When a surface N atom (bonded to 5 Ti, and to W of the adsorbate; level with the adsorbate-free surface's top heavy atom) beside intact adsorbed WOCl4 on clean TiN(100) (coverage 0.86 per nm²) is calculated with r²SCAN+rVV10, the length of the shortest nitrogen–titanium bond is 2.05 Å, the maximum N–Ti bond length is 2.18 Å and the surface–adsorbate N–W bond length is 2.14 Å.